{"formula": "CdTe", "xc": "r²SCAN+rVV10", "crystallographic density Dx [g/cm³]": 5.72, "energy of cohesion [eV/atom]": 2.42, "lab value": "density = 5.854 g/cm³ (zincblende), cohesive energy = 2.06 eV per atom (heats of formation)"}
{"formula": "trigonal InCuF6", "sg": "P-31c", "xc": "DFT (r2SCAN)", "crystallographic density Dx [g/cm³]": 4.97, "energy relative to competing phases [meV atom⁻¹]": 16, "energy of cohesion [eV/atom]": 3.66}
{"formula": "tetragonal GdCs5Te4", "sg": "I-4", "xc": "DFT (PBE)", "crystallographic density Dx [g/cm³]": 3.44, "energy relative to competing phases [meV atom⁻¹]": 53, "energy of cohesion [eV/atom]": 2.83}
{"formula": "Ru3Be5Si", "sg": "Amm2", "case": "no spin", "xc": "DFT (r2SCAN)", "crystallographic density Dx [g/cm³]": 6.35, "energy of cohesion [eV/atom]": 4.86, "density of states at the Fermi energy [per eV per atom]": 0.386}
{"formula": "tetragonal TiCdBa3N4", "sg": "P4/nmm", "xc": "DFT (r2SCAN)", "crystallographic density Dx [g/cm³]": 5.77, "energy of cohesion [eV/atom]": 4.36}
{"formula": "tetragonal BaLi2GeSe4", "sg": "I-42m", "case": "nonmagnetic calculation", "xc": "DFT (PBE)", "crystallographic density Dx [g/cm³]": 4.26, "energy of cohesion [eV/atom]": 3.58, "lab value": "BaLi2GeSe4 (tetragonal, I-42m): density = 4.431 g/cm³ (calculated from X-ray cell)"}
{"formula": "monoclinic MoMg2O5", "sg": "C2/c", "xc": "DFT (PBE)", "crystallographic density Dx [g/cm³]": 2.58, "energy relative to competing phases [meV atom⁻¹]": 65, "energy of cohesion [eV/atom]": 5.47}
{"formula": "hexagonal Os3UB2", "sg": "P6/mmm", "xc": "DFT (PBE)", "crystallographic density Dx [g/cm³]": 17.32, "energy relative to competing phases [meV atom⁻¹]": -10, "energy of cohesion [eV/atom]": 7.66, "density of states at the Fermi energy [per eV per atom]": 0.67}
{"formula": "CuNiRh2Te2", "sg": "P-4m2", "xc": "DFT (r2SCAN)", "crystallographic density Dx [g/cm³]": 9.90, "energy of cohesion [eV/atom]": 4.00, "density of states at the Fermi energy [per eV per atom]": 0.76}
{"formula": "MgMnFe2As2", "sg": "P4mm", "xc": "DFT (r2SCAN)", "crystallographic density Dx [g/cm³]": 6.15, "energy relative to competing phases [meV atom⁻¹]": 36, "energy of cohesion [eV/atom]": 3.69, "density of states at the Fermi energy [per eV per atom]": 0.06}
{"formula": "VMoC2", "sg": "P63/mmc", "xc": "DFT (PBE)", "crystallographic density Dx [g/cm³]": 7.35, "energy relative to competing phases [meV atom⁻¹]": 106, "energy of cohesion [eV/atom]": 7.07, "density of states at the Fermi energy [per eV per atom]": 0.53}
{"formula": "orthorhombic PbO2H2", "sg": "Cmc21", "xc": "r²SCAN+rVV10", "crystallographic density Dx [g/cm³]": 6.83, "energy of cohesion [eV/atom]": 3.81, "lab value": "PbO2H2 (phase not stated): density = 5.69 g/cm³"}